Computed values

We ran HSE on the Σ9 (114)[1-10] symmetric tilt grain boundary in diamond-cubic Si (remark: from thin grains and few k-points, so it can be tenths of an eV off; a lower structure may exist; may depend on the cell's size) and found that its calculated band gap is 1.54 eV, its highest occupied level relative to the bulk valence band maximum is -0.21 eV and its lowest empty level relative to the bulk conduction band minimum is 0.19 eV.